First-principles data

[r2SCAN meta-GGA] tetragonal-phase Hf0.5Zr0.5O2 (P42/nmc) with substitutional nitrogen on 3.12% of the anion sublattice and 1.56% of oxygen sites left empty as compensating vacancies, polar-phase (111) in-plane lattice, ε∥ = 0%, this phase in its lowest-energy epitaxial orientation, single quasirandom Hf16Zr16O61N2 supercell (remark: not checked against measurements; the tetragonal cell has distorted in this method): pseudocubic lattice parameter, shortest axis = 5.091 Å, intermediate-length cell edge in the pseudocubic setting = 5.109 Å, longest pseudocubic lattice parameter = 5.196 Å
[r2SCAN meta-GGA] NbN (space group P-6m2), interstitial O, most stable site, O next to 3 Nb and 6 N: O vibrational energy ħω (lowest of three modes, frozen host lattice) = 45 meV, energy quantum of the second-highest of the three localised oxygen vibrations with the host held fixed = 106 meV, highest O vibrational frequency ħω in the rigid-lattice approximation = 106 meV
[LAK on r2SCAN geometries] amorphous indium gallium oxide with an atomic In:Ga ratio of 1:2, O atom (bonded to 2 In and 2 Ga; 3.98 Å from the defect) at interstitial H (charge -1; as H on metal; nearest metals Ga at 1.5 Å, Ga at 2.8 Å, Ga at 3.0 Å, Ga at 3.3 Å and In at 3.4 Å) (remark: such values missed their lab check; a learned potential made the glass; usually not the lowest form at this charge; the sign means little, as η is near 1): ¹⁷O quadrupolar coupling constant C_Q = -3.75 MHz
[harmonic transition-state theory on rev-vdW-DF2] reaction SiH3CH3* → CH3* + SiH3* on Si-terminated PtSi(011) (axes b < a < c) precovered with 5.1 F per nm², cell cross-section 1.58 nm^2 (remark: this method missed its lab check on clean surfaces' barriers; it may split as it lands): log10 kf(200 °C) in s⁻¹ = -10.0, log10 kf(300 °C) in s⁻¹ = -6.2, log10 kf(400 °C) in s⁻¹ = -3.4
[r2SCAN meta-GGA] titanium disilicide (space group Cmcm, orthorhombic), freestanding (010) thin film (t = 4.96 nm), 36-atomic-layer slab, Si-terminated on both sides, unrelaxed spacing of 1.99 Å to the subsurface Ti layer (remark: not checked against measurements): formation energy per atom relative to the bulk compound at 0 K (chemical potential of excess atoms taken from silicon in the diamond structure) = 0.069 eV per atom, excess energy per unit nominal surface area at 0 K with diamond-structure silicon as the reference for surplus atoms = 1.92 J/m^2
[RPBE on rescaled r2SCAN geometries] one additional O atom incorporated in an amorphous Ni50Zr50 matrix, not ZPE-corrected, mean across cells (remark: not checked against measurements; for H in metallic glasses such barriers are mostly above the measured ones; a learned potential made the glass): overall activation barrier per atom for permeation from triplet O2 in the gas phase = -2.91 eV
[collision-limit rate theory on PW6B95-D3(BJ)//ωB97X-D3(BJ)] the gas-phase protolysis Sc(CH3O)Br2 + CH3OH → Sc(CH3O)2Br + HBr (remark: the same calculation in ωB97M-V missed its lab check on rates; no saddle was found, and the real rate may be far lower; the pair may be trapped as a complex): common logarithm of an upper bound on the second-order rate coefficient in cm³ molecule⁻¹ s⁻¹ at 100 °C in the infinite-pressure limit = -14.2, common logarithm of an upper bound on the second-order rate coefficient in cm³ molecule⁻¹ s⁻¹ at 200 °C in the infinite-pressure limit = -13.3, common logarithm of an upper bound on the second-order rate coefficient in cm³ molecule⁻¹ s⁻¹ at 300 °C in the infinite-pressure limit = -12.7, common logarithm of an upper bound on the second-order rate coefficient in cm³ molecule⁻¹ s⁻¹ at 400 °C in the infinite-pressure limit = -12.3
[r2SCAN+rVV10] clean InP(111)A-2×2, reaction CBr4(g) → CBr3* + Br* (dissociative adsorption; CBr3 goes to the P atom and Br to the In atom) at two bonded surface atoms (bare In and bare P), 1.80 nm² cell: zero-point energy correction to the activation energy from the adsorbed state = -0.03 eV, ZPE correction to the apparent activation barrier, measured from the separated reactants = -0.02 eV, ΔE_ZPE of adsorption, prior to reaction = 0.01 eV, ZPE contribution to the overall reaction energy, from the separated reactants to the product = 0.00 eV